{"formula": "triclinic ordered Ba4Si0.5Ge0.5Br4", "sg": "P-1", "xc": "HSE06", "mixing energy relative to Ba4SiBr4 and Ba4GeBr4 in the C2/m structure [meV atom⁻¹]": -0.005}